substrate-free Hf0.5Zr0.5O2 film 5 cation layers thick, cut parallel to the (211) plane of the antipolar Pbca crystal, (hkl) in the 10.0 × 5.2 × 5.1 Å cell setting, Hf/Zr ordered in alternate planes, in-plane εxx = εyy = -3%, no adsorbates
functional: r2SCAN+rVV10
remark: this method missed its lab check
Δd_1,2/d_bulk (cation layers counted from the higher-vacuum-level face): 0.7 %
Δd_2,3/d_bulk (cation layers counted from the higher-vacuum-level face): 0.2 %
Δd_3,4/d_bulk (cation layers counted from the higher-vacuum-level face): 0.4 %
Δd_4,5/d_bulk (cation layers counted from the higher-vacuum-level face): 2.2 %

bare Ni(100), etch step NF3(g) → 2 F (each on 2 Ni) + NF (on 4 Ni) (NF3 breaking its N-F bond), 0.96 nm² cell
functional: r2SCAN+rVV10
remark: not checked against measurements
adsorption energy of the reactant in the initial state, negative when bound: -0.65 eV
reaction energy ΔEr from the isolated reactants to the product: -7.24 eV

ZrN (zirconium nitride) in Fm-3m, vacancy-mediated migration of Rh, Zr-site species + V_Zr pair, chemical-potential range cut off by elemental precipitation or spontaneous vacancies, stability against other compounds not imposed
functional: PBEsol on r2SCAN geometries
remark: the same calculation in r2SCAN missed its lab check; diffusion in real samples may be far faster
diffusion activation energy at the equilibrium vacancy concentration under Zr-rich conditions: 5.60 eV
diffusion activation energy at the equilibrium vacancy concentration under N-rich conditions: 2.63 eV

aluminum- and gadolinium-doped Pca2_1 Hf0.5Zr0.5O2 with the two dopants on 6.25% and 6.25% of the cation sites respectively and 3.12% of the O sites vacant for charge compensation, fully relaxed, single Hf14Zr14Al2Gd2O62 SQS
functional: r2SCAN+rVV10
mean polar shift of the anions from ideal fluorite positions: 0.229 Å

bare W(110), C atom (bonded to 2 H, C and Si) of intact adsorbed Si(nPr)Cl3, coverage 0.88 per nm²
functional: PBEsol ΔSCF on r2SCAN+rVV10 geometries
remark: not checked against measurements; at best metastable, as a reacted form is lower
core-level C 1s binding-energy shift (relative to C bonded to 2 H, C and Si in gaseous Si(nPr)Cl3, after adding the adsorbate-free surface's work function): -1.08 eV

interstitial O near the interface of SiO2 on Si0.75Ge0.25(110) strained to Si, on the a-SiO2 side, 3.3 Å from interface 1, bonds to Si: 2 at charge 0, 2 at charge -2
functional: TASK
remark: one site in one model; its rebonding leaves an atom further out short of a bond; not converged with the cell's size; the same calculation in HSE06 missed its lab check
effective correlation energy U (negative for negative-U behavior), charge state -1: 0.63 eV

lanthanum- and gadolinium-doped Pca2_1 Hf0.5Zr0.5O2 with the two dopants on 3.12% and 3.12% of the cation sites respectively and 1.56% of the O sites vacant for charge compensation, σ = 0, one Hf15Zr15LaGdO63 SQS supercell, coherent polarization reversal with polar/spacer layer exchange
functional: r2SCAN
remark: the same calculation in r2SCAN+rVV10 missed its lab check; real films switch at far lower fields
intrinsic Ec from the steepest slope of the path (forward): 10.0 MV/cm
intrinsic coercive field for backward switching, from the steepest slope of the energy path: 10.4 MV/cm

HfO2(001) (monoclinic, clean surface), surface O atom (bonded to Hf, and to O of the adsorbate; 0.3 Å above the adsorbate-free surface's top heavy atom) beside intact adsorbed O3, surface coverage 0.95 nm⁻²
functional: r2SCAN ΔSCF on r2SCAN+rVV10 geometries
remark: its lab check passed, but had no case like this; the surface is metastable, as it has a lower form; at best metastable, as a reacted form is lower; a bond of the surface opens
O 1s initial-state shift vs. the substrate line: 1.11 eV

amorphous oxide of In and Zn in the atomic ratio 1:5, O atom (bonded to 1 In and 3 Zn; 2.94 Å from the defect) at an O vacancy (charge +2; the missing O was bonded to 1 In and 3 Zn; nearest metals Zn at 1.7 Å, Zn at 1.9 Å, Zn at 2.5 Å, In at 2.7 Å and Zn at 3.3 Å)
functional: r2SCAN
remark: such values missed their lab check; a learned potential made the glass; includes a lasting rearrangement of the glass
¹⁷O C_Q: 2.49 MHz
ηQ: 0.64

amorphous oxide of In and Zn in the atomic ratio 1:3, Zn atom (bonded to 4 O at 1.87 to 2.10 Å), defect-free, melt-quenched sample 6
functional: LAK on r2SCAN geometries
remark: such values missed their lab check; a learned potential made the glass
C_Q (e²qQ/h) of ⁶⁷Zn: 30.8 MHz

a-InGaZnO (In:Ga:Zn = 2:1:3), Zn atom (bonded to 5 O; 2.58 Å from the defect) at interstitial H (charge -1; as a hydroxyl; nearest metals In at 2.3 Å, In at 2.5 Å, Zn at 2.5 Å, Zn at 2.6 Å and Zn at 2.7 Å)
functional: LAK on r2SCAN geometries
remark: such values missed their lab check; a learned potential made the glass; metals trap two of the electrons, and in HSE06 such forms are almost never as stable as charge +1; the sign means little, as η is near 1
C_Q (e²qQ/h) of ⁶⁷Zn: 22.1 MHz

beta-Ga2O3 in C2/m, Be on Ga's site next to Zr on Ga's site, charge 0, at a 4-fold site of Ga and a 6-fold site of Ga, C1 symmetry, atom: the defect's Be, with 4 O as neighbours
functional: r2SCAN
largest principal self-force constant with all other atoms frozen: 15.7 eV/Å²
self-force constant along the middle principal axis with the rest of the lattice frozen: 10.8 eV/Å²
lowest eigenvalue of the single-atom Hessian (all other atoms frozen): 8.45 eV/Å²

Ti interstitial near the SiO2/Si(001) interface (model 2), 1.0 Å into the Si from interface 1, bonded to 3 O + 1 Si at charge +2, bonded to 3 O + 1 Si at charge -1
functional: HISS
remark: one site in one model; one charge is only metastable; not converged with the cell's size
thermodynamic transition level ε(+2/+1) relative to the Si valence band maximum: -1.10 eV

the aqueous cleavage of the Si-Br bond of Si(SiH3)3-Br (a cluster model of silicon after a halogen's etch) by OH⁻, 1 further explicit water, etchant at 1 mol/L, direct path with no adduct
functional: ωB97M-V/C-PCM//B3LYP-D4
remark: this method missed its lab check; rough, as its top isn't a saddle; with so few waters the barrier may be far off
Gibbs free energy barrier at 25 °C (largest rise from the reactants or any preceding minimum): 30.6 kJ/mol
decadic logarithm of the Eyring–Polanyi rate per bond in s⁻¹ at 25 °C with etchant at 1 mol dm⁻³: 7.4

CH3OH* → CH2OH* + H* on Mo(110) precovered with 8.0 O/nm², 1.12 nm² surface supercell
functional: optB88-vdW//rev-vdW-DF2
remark: not checked against measurements
reaction energy E_rxn, non-interacting separate adsorbates: 0.15 eV

Ga-site vacancy with H added, near the interface of Si3N4 on the polar faces of Al0.25Ga0.75N, site in Al0.25Ga0.75N, distance to interface 1 = 3.2 Å, Al0.25Ga0.75N(0001) metal face next to Si3N4
functional: HSE06
remark: one site in one model
total spin magnetic moment (q = 0): 2 μ_B
shortest bond length of the H atom, to N, charge state 0: 1.024 Å
net atomic charge on the H atom from IAO population analysis, charge state 0: 0.31 e
largest local magnetic moment by Hirshfeld analysis, on N, charge state 0: 0.76 μ_B

InSb (indium antimonide), K-on-In substitution, Δμi = 0 for all elements, relative to the elemental phases
functional: HSE06
remark: an unsure finite-size correction; not converged with the cell's size; not checked against measurements
defect formation enthalpy with the Fermi energy at midgap: 2.10 eV
favoured charge state with the Fermi energy at the middle of the band gap: 0.00 e
formation energy in the 0 charge state with the Fermi level at the valence band maximum: 2.10 eV

single In adatom at a type-A step edge (square microfacet) of Pt(111)
functional: transition-state theory on r2SCAN+rVV10 with PBEsol's prefactor
remark: this method missed its lab check on barriers; the slab's magnetism may be an artefact; the prefactor is assumed, and may be tenfold off
kex,down per path (T = 25 °C): 34 s⁻¹
kex,down per path (T = 100 °C): 4600 s⁻¹
kex,down per path (T = 250 °C): 1.2e+06 s⁻¹
kex,down per path (T = 400 °C): 2.7e+07 s⁻¹

amorphous oxide of In and Ga in the atomic ratio 2:1, O atom (bonded to 3 In at 2.06 to 2.13 Å), defect-free, melt-quenched sample 4
functional: LAK on r2SCAN geometries
remark: such values missed their lab check; a learned potential made the glass
¹⁷O C_Q: 4.98 MHz

α-cristobalite SiO2(101) with 4.9 OCH3 per nm², one impact of a neutral 25 eV Ar atom, incident along the normal, on a line that passes 2.00 Å from H 1.9 Å above the top and 1.51 Å from H 0.6 Å above the top, slab at 0 K
functional: r2SCAN+rVV10 on r2SCAN geometries
remark: not checked against measurements; one trajectory, not a mean
lasting ΔE: relaxed slab with Ar and whatever it lost, at rest, minus pristine slab and free Ar: 2.03 eV

the gas-phase ligand exchange Ir(acac)(cod) + SiH(CH3)3 → IrH(cod) + Si(CH3)3(OC(CH3)(CHC(CH3)(O))), acac: acetylacetonate, cod: 1,5-cyclooctadiene
functional: PW6B95-D3(BJ)//ωB97X-D3(BJ)
remark: not checked against measurements; one step's saddle wasn't found in DFT
ΔHTS (298 K, singlet, step 2 of 2, vs. separated reactants): 95.7 kJ/mol

CH3CH2CH2 on Al-terminated NiAl(100)
functional: rev-vdW-DF2
shortest adsorbate-to-substrate C–Al bond distance: 2.01 Å
internal C-C bond length of the adsorbate: 1.53 Å

amorphous oxide of In and Ga in the atomic ratio 1:1, O atom (bonded to 1 In and 2 Ga at 1.84 to 2.10 Å), defect-free, melt-quenched sample 7
functional: r2SCAN with semicore states
remark: such values missed their lab check; a learned potential made the glass
¹⁷O C_Q: 4.69 MHz

an O vacancy with added H near the interface of amorphous HfO2 on amorphous Al2O3, 0.9 Å into the amorphous HfO2 from interface 1
functional: HSE06
remark: one site in one model; the passivant doesn't stay bonded at the defect
total spin magnetic moment (q = +3): 0.00 μ_B
shortest bond length of the H atom, to O, charge state +3: 0.977 Å
net atomic charge on the H atom from IAO population analysis, charge state +3: 0.39 e